First-principles data

Compound; Space group; System; Method; Remark; Result; experimental value
ZnGa4As4S; R3m; (11-20) surface, 4.0 Å film; DFT (r2SCAN); -; ionisation energy 5.54 eV; -
La2Pd4Ge3As; P4mm, #99; neutral lanthanum vacancy defect (VLa) (next to 4 As, 4 Ge and 8 Pd), 30-atom host supercell; hybrid DFT (HSE06); -; DOS near EF (about ±0.4 eV) 0.420 states/eV per atom; -
Li4SSe (101) surface; P4/mmm, #123; 16.7 Å thin film; DFT (LDA); -; calculated band gap 3.00 eV; -
Ge5S2SeTe2 (010) surface; Cm, #8; 7.9 Å thin film; DFT-PBEsol; -; surface formation energy 0.27 J/m²; -
SrGa2O4; I-42d, #122; -; DFT-PBEsol; -; "calculated largest gap near EF 2.813 eV; calculated E_gap (HOMO-LUMO) 2.813 eV"; SrGa2O4 (phase not stated): optical gap = 4.7 eV (optical absorption)
Ni2SnSb (11-20) surface; P-6m2, #187; 7.8 Å thin film; vdW-DF; -; DOS near EF (about ±0.2 eV) 0.760 states/eV per atom; -
YMoW3Cu3O12; R-3, #148; -; hybrid DFT (HSE06); doubtful: differences from other cells or methods may come from unequal k-meshes, smearings or other settings; highest spin magnetic moment among all atomic sites 1.760 μB; -
AuAlS2 (001) surface; C2/c, #15; 14.6 Å thin film; r2SCAN+SOC; -; ionisation energy 5.62 eV; -
Hf2VN3; P-3m1; -; DFT-PBEsol; doubtful; average volume per atom 10.5 Å^3/atom; -
Sr2PdAg (110) surface; Fm-3m, #225; 10.6 Å thin film; HISS; -; work function φ 2.43 eV; -
SrNbIr; P4/nmm; (100) surface, 11.3 Å film; DFT (r2SCAN); -; surface formation energy 1.40 J/m²; -
Ta2PdS6; C2/m, #12; silicon substitutional on sulfur (SiS) (site 3 of 3), 1 out of 18; r2SCAN+D3(BJ); -; "lattice parameter a 11.85 Å; unit cell dimension b 3.237 Å; c lattice constant 10.10 Å; average distance from the impurity site to the 3 nearest atoms 2.402 Å; relative change in mean atomic volume 0.828 %"; -